compound & space group & theory & formation enthalpy [eV atom⁻¹] \\
\hline
N$_2$NbRu & R$\bar{3}$m & MACE-MPA-0 (machine-learned potential) & -0.2 \\